{"formula": "ZrNb3Al2C2", "sg": "P3m1, trigonal", "case": "B_C (next to 3 Nb and 3 Zr), 1 in every 8 substituted", "xc": "DFT-PBEsol", "density of states within about 0.4 eV of the Fermi level [states/eV per atom]": 0.359}